Calculated properties

## trigonal Zn2SSe [P3m1], -4.5% (0001) biaxial strain
DFT-PBE results
strain normal to the (0001) plane: 2.684 %

## rhombohedral GaFe3O6 [R3], -0.5% (0001) biaxial strain
DFT-PBE results
strain normal to the (0001) plane: 0.425 %

## hexagonal VMoS4 [P-6m2], -0.8% (0001) biaxial strain
PBE+D3(BJ) results
strain normal to the (0001) plane: 0.291 %

## hexagonal InNi2Ag3 [P-6m2], +1% (0001) biaxial strain
DFT-r2SCAN results
strain normal to the (0001) plane: -0.857 %

## trigonal SnSi3O8 [P3], +3% (0001) biaxial strain
DFT-PBEsol results
strain normal to the (0001) plane: -1.069 %

## LaYAl2O6 [R32], +2.4% biaxial strain in the (0001) plane
DFT-PBEsol results
strain normal to the (0001) plane: -1.140 %

## 1T-HfS2 [P-3m1], -1.5% biaxial strain in the (0001) plane
PBE+D3(BJ) results
strain normal to the (0001) plane: 0.531 %

## rhombohedral BiNa2SbO6 [R3], +1% (0001) biaxial strain
DFT-PBE results
strain normal to the (0001) plane: -0.558 %